First-principles data

With r2SCAN+rVV10, we obtain for the β-Si3N4(0001) surface bearing 6.0 OH and 6.0 NH per nm², with adsorbed HF (coverage 0.67 per nm², intact) (remark: the surface is metastable, as it has a lower form) an adsorbate net charge from Bader analysis of -0.04 e and a vacuum-level change caused by the adsorbate of 0.11 eV. With PBEsol (partly with r2SCAN force constants) + T-matrix and Boltzmann transport, we obtain for a Pt-for-In substitution (Pt_In) in c-In2O3 (S6-symmetric In site, charge +1, no free-carrier scattering, 1e20 defects/cm³) (remark: the same calculation in r2SCAN missed its lab check on dopants that give free carriers) a κ_lat at room temperature with the defects modeled as pure mass disorder of 11.8 W/(m K). Calculations on V_S + V_S (adjacent, same plane) in freestanding 1L GaS with HSE06 (remark: such values missed their lab check) yield an acceptor level (0/-) above E_v of 2.01 eV, an acceptor level (0/-) below E_c of 1.23 eV, a vacuum-referenced (0/-1) charge transition level of -4.77 eV, a double acceptor level (-/2-) above E_v of 2.99 eV, a double acceptor level (-/2-) below E_c of 0.25 eV and a vacuum-referenced (-1/-2) charge transition level of -3.79 eV. Calculations on the reaction O-SiMe3* + WF6 → O-WF5* + SiMe3F (inhibitor's displacement; following O-H* + SiMe3(NMe2) → O-SiMe3* + HNMe2; the grafted Si is bonded to one O of the surface) on hydroxylated α-cristobalite SiO2(101) with 4.9 single silanols per nm² (1.63 nm² cell) with transition-state theory on HSE06-D3(BJ)//r2SCAN+rVV10 (remark: not checked against measurements; a higher saddle may lie on the way) yield a log10 of the rate constant in s⁻¹ from the adsorbed state at 300 °C of -8.0 and a log10 of the rate constant in s⁻¹ from the adsorbed state at 400 °C of -5.4. Calculations on Lu/Nb co-substituted Pca2₁ HfO2 (Lu on 6.25% of cation sites, Nb on 6.25% of cation sites) (stress-free, one quasi-random Hf28Lu2Nb2O64 cell, uniform polarization reversal with oxygen crossing the cation planes, through Pbcm) with r2SCAN (remark: not checked against measurements) yield a ferroelectric switching energy barrier of 171.8 meV per formula unit, a total energy change on polarization reversal with the dopant configuration frozen of 1.0 meV per formula unit and a ½ΔP on switching, c-axis component of 69.0 μC cm⁻². Calculations on (CH3)3CN adsorbed on Mo(321) with r2SCAN+rVV10//rev-vdW-DF2 (remark: the same calculation in rev-vdW-DF2 missed its lab check) yield an E_f [CH4(g)/NH3(g)/H2(g) reference] of 1.00 eV. Calculations on the gas-phase dissociative ionization e⁻ + TiMe → Ti⁺ + CH3 + 2 e⁻ with ωB97M-V//ωB97X-D3(BJ) (remark: not checked against measurements; unsure, as CCSD(T) disagrees) yield a thermochemical onset at 0 K of 8.71 eV. Calculations on the Al adatom on fcc Al(311) (ideal cut) with RPBE + transition-state theory with r2SCAN vibrations (remark: the same calculation in r2SCAN missed its lab check; a lower path may exist; no saddle was resolved above the path's highest minimum; the saddle point is unconfirmed) yield a log10 D of the defect itself, not weighted by its concentration, in cm²/s at 300 °C across [0-11] of -7.3, a log10 of the surface diffusivity δD_s perpendicular to [0-11] in cm³/s at 100 °C of -21.3, a log10 of the surface diffusivity δD_s perpendicular to [0-11] in cm³/s at 300 °C of -17.2 and a log10 of the surface diffusivity δD_s perpendicular to [0-11] in cm³/s at 400 °C of -16.1. Calculations on Si vacancy in TaSi2 [P6222] with r2SCAN (remark: not checked against measurements) yield an in-plane migration volume ΔV_m (basal plane) of 2.1 Å3, an in-plane attempt frequency ν* (Vineyard), basal plane of 4.1 THz and a magnitude of the imaginary frequency at the saddle point for basal-plane migration of 2.1 THz. With r2SCAN on r2SCAN+rVV10 geometries, we obtain for an unsupported (001) slab of rutile TiO2 (space group P42/mnm) containing 9 cation layers (bare) (remark: not checked against measurements; these methods wrongly put other TiO2 phases below rutile) an energy relative to bulk rutile (P42/mnm) of 467.3 meV per cation. With r2SCAN ΔSCF on HSE06 geometries, we obtain for an N atom (bonded to 1 Al at 1.86 Å and 3 Ga at 1.96 to 1.99 Å; 2.4 Å from the defect's centre; 4.1 Å into the Al0.25Ga0.75N from the interface at the N face (000-1) of GaN) at interstitial H (charge -1; 5.4 Å into the Al0.25Ga0.75N from the interface at the N face (000-1) of GaN) in a stack of fully strained Al0.25Ga0.75N on (0001) GaN (remark: atoms' shifts narrowly missed their lab check; one small model of the interface; the alloy is an ordered stand-in) a N 1s binding energy shift with respect to the same atom without the defect of -0.62 eV. With r2SCAN-D4//ωB97X-D3(BJ), we obtain for gaseous SiCl2(CO) (name: carbonyldichlorosilicon) (remark: not checked against measurements) a vertical ionization energy of 9.29 eV, an adiabatic ionisation energy of 8.28 eV, an EA_v of 0.68 eV, an EA (adiabatic) of 1.75 eV and an anion VDE of 1.97 eV.